{"compound": "HfI4/O-terminated TiN(111), O filling the next N layer, one in three O bearing H", "system": "adsorbed without dissociation, 1.08/nm²", "method": "vdW-DF2", "remark": "an idealized termination", "min. d(Hf–O), adsorbate Hf to surface O [Å]": 2.08}
{"compound": "3C-CSi", "space_group": "F-43m", "system": "Zr-for-Si substitution, chemical potentials referenced to the elemental phases", "method": "rev-vdW-DF2 with HSE06 band edges", "remark": "not checked against measurements", "formation energy (EF = Eg/2) [eV]": 2.29, "thermodynamically stable charge state at EF = E_VBM + Eg/2 [e]": 0.00}
{"compound": "gas-phase dissociation SiF(OMe) → Si(OMe) + F", "method": "B2GP-PLYP-D3(BJ)//ωB97X-D3(BJ)", "remark": "not checked against measurements", "bond strength (BDE, 0 K) [eV]": 6.46}
{"compound": "hydroxylated (-111) surface of monoclinic HfO2 (2.3 terminal OH/nm², 2.3 bridging OH/nm², 2.3 H2O/nm²)", "system": "surface O atom (bonded to H and 3 Hf; donating an H bond to O; 1.5 Å below the adsorbate-free surface's top heavy atom) beside reacted acetic acid (split into C2H3O2 (on Hf) and H (on O)), surface coverage 0.76 nm⁻²", "method": "PBEsol ΔSCF on r2SCAN+rVV10 geometries", "remark": "its lab check passed, but had no case like this; other products may be lower", "O 1s binding energy (referenced to the vacuum level of the adsorbate-free surface, calibrated to one measured line) [eV]": 536.27, "binding energy offset of the oxygen 1s photoemission peak from the substrate's own peak [eV]": 1.39}
{"compound": "pair of neutral P and Ar atoms in vacuum", "system": "most stable electronic state found, E = 0 for the dissociated atoms", "method": "scalar-relativistic ωB97M-V", "remark": "not checked against measurements", "potential energy of interaction with the atoms 0.15 Å apart [eV]": 9683.7, "potential energy of interaction with the atoms 0.2 Å apart [eV]": 5572.8, "potential energy of interaction with the atoms 0.25 Å apart [eV]": 3513.6, "potential energy of interaction with the atoms 0.3 Å apart [eV]": 2401.2, "potential energy of interaction with the atoms 0.35 Å apart [eV]": 1741.8, "potential energy of interaction with the atoms 0.4 Å apart [eV]": 1243.9}
{"compound": "a-In–Ga–Zn–O with cation ratio In:Ga:Zn = 1:3:6", "system": "O atom (neighbours Ga at 1.87 Å (which has 4 O), Zn at 1.97 Å (4 O), Zn at 1.97 Å (4 O), Zn at 2.25 Å (5 O)), non-defective cell, melt-quench realization 2", "method": "r2SCAN meta-GGA", "remark": "not checked against measurements; a learned potential made the glass", "initial-state O 1s core-level shift (CLS) from the mean O binding energy in the defect-free film [eV]": -0.16}
{"compound": "O vacancy near the SiO2/polar-GaN interfaces", "system": "SiO2/GaN interface #1 (Ga-polar, (0001)), 2.5 Å on the amorphous SiO2 side, bonded to 2 Si", "method": "HSE06 hybrid DFT", "remark": "one site in one model; a metastable level; this method missed its lab check", "+1/0 trap level above the GaN valence band edge [eV]": 0.82, "E_CBM(GaN) − ε(+1/0) [eV]": 2.39, "+1/0 CTL referenced to the VBM of amorphous SiO2 [eV]": 1.87, "Ec − E(+1/0), amorphous SiO2 [eV]": 5.60}
{"compound": "CH3N(C)CH2CCH(ads) → CH3N(C)CH2C(ads) + CH(ads) on Ni(111)", "method": "rev-vdW-DF2", "remark": "not checked against measurements", "reaction energy for separately adsorbed reactants and products [eV]": 0.43}
{"compound": "lone rhenium atom on a free-standing one-layer 1H-TaS2 membrane with one vacant S column (two S atoms missing)", "method": "RPBE on rev-vdW-DF2 geometries", "remark": "not checked against measurements", "activation energy for penetration of the sheet from the site where it lands [eV]": 2.59}
{"compound": "gaseous AlH(iPr)", "system": "name: hydrido(isopropyl)aluminium", "method": "PBE0-D3(BJ)//ωB97X-D3(BJ)", "remark": "not checked against measurements", "vertical IP [eV]": 7.17, "vertical first electron affinity [eV]": 0.58, "EA (adiabatic) [eV]": 0.94, "E(neutral) − E(anion) at the anion's equilibrium geometry [eV]": 1.17}
{"compound": "polar orthorhombic (Pca21) Hf0.5Zr0.5O2 with N on 6.25% of the anion sites and compensating vacancies on 3.12% of the O sites", "system": "stress-free, one quasi-random Hf16Zr16O58N4 cell", "method": "r2SCAN+rVV10", "remark": "not checked against measurements", "VRH bulk modulus [GPa]": 221, "GH [GPa]": 102}
{"compound": "near-interface O vacancy in Al2O3/GaN(0001)", "system": "Al2O3/GaN interface #2 (N-polar, (000-1)), 2.9 Å on the amorphous Al2O3 side, bonded to 3 Al", "method": "HSE06 hybrid DFT", "remark": "one site in one model; a metastable level; this method missed its lab check", "defect transition level above the valence band of GaN for charge +1 → 0, without lattice relaxation after the transition [eV]": 2.65, "E_relax after vertical transition (+1 → 0) [eV]": 1.35, "defect transition level above the valence band of GaN for charge 0 → +1, without lattice relaxation after the transition [eV]": 0.07, "E_relax after vertical transition (0 → +1) [eV]": 1.24, "mass-weighted structural difference between the equilibrium geometries in charge states +1 and 0 [amu^½ Å]": 1.8}
{"compound": "TaBr3(ads) → TaBr2(ads) + Br(ads) on Al-terminated Al3Ta(110)", "method": "RPBE//rev-vdW-DF2", "activation energy from the adsorbed reactant [eV]": 0.24}
{"compound": "dissociation of adsorbed BCl2 into adsorbed BCl and Cl on B-precovered Ru(0001) (23.6 B atoms per nm²)", "system": "supercell area of 1.02 nm²", "method": "optB88-vdW//rev-vdW-DF2", "remark": "the same calculation in rev-vdW-DF2 missed its lab check on clean surfaces' barriers; the layer has a lower arrangement that the search missed; the barrier may be too high, as the path starts above the reactants' lowest state; the surface itself rearranges; the layer rearranges into a lower form than its reference; the search may have missed a lower arrangement of the layer", "activation energy from the adsorbed reactant [eV]": 0.60, "TS energy shift, covered minus clean surface, gas-referenced [eV]": 0.68}
{"compound": "initially clean, siloxane-terminated α-quartz SiO2(0001) surface after adsorption of 2.8 HCl molecules per nm²", "system": "removal of one surface atom as SiCl4(g), 1.44 nm² supercell", "method": "HSE06//r2SCAN+rVV10", "remark": "not checked against measurements; a rebuilt layer, which a real surface needn't reach; an upper bound", "lowest removal energy found among the sites, with any ligands supplied by the surface [eV]": 5.67}
{"compound": "dimerized Si(100)-(2×1), θ(H) = 1 ML, one H on every dimer atom", "system": "reaction Si-H* + CoCp2 → Si-Co(C5H5)* + CpH (ligand exchange on a hydrogen-ended surface), 1.18 nm² supercell", "method": "RPBE//r2SCAN+rVV10", "remark": "not checked against measurements; a spin crossing wasn't calculated", "Ea (relative to the adsorbed state) [eV]": 1.52, "transition state energy with respect to the isolated reactants [eV]": 1.79, "reverse activation barrier with an intermediate as starting state [eV]": 0.47}
{"compound": "one F atom replacing one O atom in amorphous In-Zn oxide (In:Zn atomic ratio 1:5)", "system": "on a fourfold-coordinated O site with Zn neighbors at 1.95, 1.96, 1.96 and 2.01 Å in the defect-free host", "method": "r2SCAN meta-GGA", "remark": "a learned potential made the glass; not checked against measurements; one site in one model", "O-vacancy filling reaction energy vs. ½F2 (q_empty = 0, q_filled = +1, EF at CBM, favorable below zero) [eV]": -4.83, "O-vacancy filling reaction energy vs. ½F2 (q_empty = +2, q_filled = +1, EF at CBM, favorable below zero) [eV]": -3.75}
{"compound": "amorphous SiOCN with 11% H (modelled as Si40O40N18C10H14)", "system": "one Kr atom", "method": "transition-state theory on PBE0-D3(BJ) on r2SCAN+rVV10 geometries", "remark": "not checked against measurements; the glass is a bond-switching model; may hold only below about 10^4 Pa; uncertain by an order of magnitude or more; a real film may be far more permeable", "5-cell median of log₁₀ permeability at 25 °C in the dilute limit, with permeability in mol·m/(m²·s·Pa)": -38.5}
{"compound": "TeZn", "system": "Sb-for-Zn substitution", "method": "DD-RSH-CAM", "remark": "spin-orbit coupling matters here, and is left out; a lower state may be missing; a charge may not be stable", "(3-/2-) thermodynamic transition level above the valence band edge [eV]": 2.50, "(3-/2-) thermodynamic transition level below the conduction band edge [eV]": 0.31}
{"compound": "Rh", "space_group": "Fm-3m", "system": "constant hydrostatic P = −2 GPa, tension ∥ [100], other σij relaxed, σ and ε referenced to the state under P alone", "method": "r2SCAN meta-GGA", "remark": "run without spin, though a magnetic state lies lower at the highest stress; past the first instability in r2SCAN", "[010] lateral strain at a longitudinal tensile strain of 12.5% [%]": -3.0, "[010] lateral strain at a longitudinal tensile strain of 15% [%]": -3.5, "[010] lateral strain at a longitudinal tensile strain of 17.5% [%]": -4.1, "[010] lateral strain at a longitudinal tensile strain of 20% [%]": -4.7, "[010] lateral strain at a longitudinal tensile strain of 22.5% [%]": -5.1, "[010] lateral strain at a longitudinal tensile strain of 25% [%]": -5.5}
{"compound": "process H2O + Si(OH)2(OSiH3)(CH2SiH3) → SiH3(OH) + Si(OH)3(CH2SiH3) in the aqueous phase", "system": "1 M in pure H2O, no dissociation, no explicit solvent waters", "method": "DLPNO-CCSD(T)/CBS//B3LYP-D4 plus ωB97M-V/SMD solvation", "remark": "checked against only a few measurements", "free energy of reaction ΔGr (T = 25 °C) [kJ/mol]": 8.6}
{"compound": "adsorbed SiH on the (321) surface of molybdenum", "system": "supercell area of 1.11 nm²", "method": "rev-vdW-DF2", "E_form per adsorbate (mean, 11.7 nm⁻², reference states SiH4(g), H2(g)) [eV]": -1.39, "E_form per adsorbate (mean, 12.6 nm⁻², reference states SiH4(g), H2(g)) [eV]": -1.31}
{"compound": "decomposition of surface-bound SiF(CH3)3 to surface-bound Si(CH3)3 and fluorine adatom on Ir(111)", "method": "RPBE//rev-vdW-DF2", "remark": "the reactant is unbound in this method, so this means little", "activation energy from the adsorbed reactant [eV]": 1.67}
{"compound": "rutile O2Ti", "system": "Ag-for-Ti substitution, spin state with total moment 1 μB for defect charge 0 and 0 μB for defect charge -1, metastable form of the defect at charge 0", "method": "HSE06 hybrid DFT", "remark": "the spin is unsure; depends on the cell's size; such barriers missed their lab check, and real ones can be far lower", "Marcus electron-capture barrier, q = 0 [eV]": 1.00}